Within GGA-PBEsol, Li5 Pt1 (No. 189) is found to have a compression modulus of 33 GPa.
Within GGA-PBEsol, NbPd (Pmma) is found to have a compression modulus of 213 GPa.
Hf3 In1 Zn2 (No. 123) was studied in HSE, where its compression modulus equals 108 GPa.
Within HSE, lithium tetraselenophosphate (No. 215) is found to have a compression modulus of 10 GPa.